Simulation summary

trigonal Sn3TiSSe7 (P3m1) by r2SCAN+D3(BJ) => effective mass of electrons 0.75 m₀
MgMoN2 (P63/mmc), -1% uniaxial strain along [0001] by TM => ΔE vs. the undeformed cell 1.635 meV atom⁻¹, tension-positive uniaxial stress -5.166 GPa
tetragonal ordered CdTe0.5S0.5 (P-4m2) by Stillinger-Weber (force field) => cell volume per atom 29 Å3/atom
trigonal AlHgSF (P3m1) by rVV10 => minimum optical phonon frequency ω_min at the Γ point (imaginary modes negative) 25.68 cm^-1